DFT results

| Compound | Space group | System | Method | Remark | Result |
|---|---|---|---|---|---|
| ZrMo4 | - | (100) film, about 7 Å thick ({210} on the underlying cubic axes), with W for the outermost Mo | DFT (r2SCAN) | - | work function 4.49 eV |
| V2GaC | P6_3/mmc | Fe atom occupying a Ga lattice site, 1 in 8 | DFT (LDA) | doubtful: it includes the strain energy of another functional's geometry | substitution energy 1.48 eV |